Within r2SCAN, tetragonal In<sub>6</sub>NiBa [P4/mmm, no. 123] is found to have a worst-axis resistivity scaling figure of merit ρ<sub>0</sub> × λ of 34.0 ×10⁻¹⁶ Ω m².

Within r2SCAN, tetragonal PuRb<sub>2</sub>O<sub>5</sub> [P4/mmm, no. 123] is found to have a worst-axis resistivity scaling figure of merit ρ<sub>0</sub> × λ of 204 ×10⁻¹⁶ Ω m² and a charge-current spin polarization P<sub>j</sub> of -100 %.

Within r2SCAN, orthorhombic SnAuCa [Imm2, no. 44] is found to have a worst-axis resistivity scaling figure of merit ρ<sub>0</sub> × λ of 38.5 ×10⁻¹⁶ Ω m².

tetragonal GaRu<sub>4</sub>Y<sub>5</sub> [P4/mmm, no. 123] was studied in r2SCAN, where its worst-axis resistivity scaling figure of merit ρ<sub>0</sub> × λ equals 15.2 ×10⁻¹⁶ Ω m².

Within r2SCAN, Y2ScPtGa3Ge2 [Amm2] is found to have a worst-axis resistivity scaling figure of merit ρ<sub>0</sub> × λ of 22.6 ×10⁻¹⁶ Ω m².

Within r2SCAN, orthorhombic Sn<sub>5</sub>In [Cmmm, no. 65] is found to have a worst-axis resistivity scaling figure of merit ρ<sub>0</sub> × λ of 7.76 ×10⁻¹⁶ Ω m².

tetragonal Zn<sub>3</sub>IrLa<sub>2</sub>Ge<sub>4</sub> [P-4m2, no. 115] was studied in r2SCAN, where its worst-axis resistivity scaling figure of merit ρ<sub>0</sub> × λ equals 24.0 ×10⁻¹⁶ Ω m².

tetragonal ordered NiPdSn<sub>0.5</sub>Si<sub>0.5</sub> [P4mm, no. 99] was studied in r2SCAN, where its worst-axis resistivity scaling figure of merit ρ<sub>0</sub> × λ equals 31.5 ×10⁻¹⁶ Ω m².

Within r2SCAN, tetragonal BiIn<sub>3</sub>Pd<sub>12</sub> [P4/mmm, no. 123] is found to have a worst-axis resistivity scaling figure of merit ρ<sub>0</sub> × λ of 20.2 ×10⁻¹⁶ Ω m².

orthorhombic ZnIr<sub>2</sub>Ta [Pmmm, no. 47] was studied in r2SCAN, where its worst-axis resistivity scaling figure of merit ρ<sub>0</sub> × λ equals 38.9 ×10⁻¹⁶ Ω m².

Sc4Zr2Ge3C3 [C2/c] was studied in r2SCAN, where its worst-axis resistivity scaling figure of merit ρ<sub>0</sub> × λ equals 69.7 ×10⁻¹⁶ Ω m².

Within r2SCAN, La2Ru3Ir [R-3m] is found to have a worst-axis resistivity scaling figure of merit ρ<sub>0</sub> × λ of 17.7 ×10⁻¹⁶ Ω m².